Simulation summary

Within rev-vdW-DF2, the band of the symmetric C-H stretch of CH3 bonded to N (3 modes per cell) at the reacting site after the step O-H* + Hf(NEtMe)4 → O-Hf(NEtMe)3* + HNEtMe on amorphous SiO₂ with 4.1 OH/nm² (1.5 nm² supercell) (remark: such values missed their lab check in r2SCAN+rVV10; one small patch, and a learned potential made the glass; the product may have lower forms) is found to have a mean harmonic wavenumber weighted by IR intensity of 2871 cm⁻¹. The Ge_Si–Cᵢ center in diamond cubic Si (charge +1, Cs symmetry, local vibrational mode: the 2nd highest of 2) was studied in PBEsol at r2SCAN's lattice, where its harmonic wavenumber for a supercell of 64 lattice sites with single-k-point sampling equals 893 cm⁻¹. The N_C–Hᵢ center in 4H-SiC (4H polytype, charge 0, Cs symmetry, local vibrational mode: the highest of 4) was studied in r²SCAN, where its ω_harm equals 1747 cm⁻¹ and its harmonic wavenumber with deuterium substituted for the hydrogen atom of the defect equals 1257 cm⁻¹. Within RPBE at r2SCAN's lattice, the C_Si–O_N center in β-Si₃N₄ (charge +1, Cs symmetry, local vibrational mode: the 2nd highest of 3) is found to have an ω_harm of 1213 cm⁻¹. The Nb_Hf–Si_Hf center in monoclinic HfO₂ (charge +1, C1 symmetry, local vibrational mode: the highest of 2, mainly a stretch of O-Si) was studied in r²SCAN (remark: its lab check passed, but had no case like this), where its ω_harm equals 947 cm⁻¹, its wavenumber ν̃ in the harmonic approximation (Si-30 replacing Si-28 on the defect's Si site) equals 942 cm⁻¹ and its harmonic LVM frequency with one ¹⁶O located 1.64 Å from the defect Si replaced by ¹⁸O equals 909 cm⁻¹.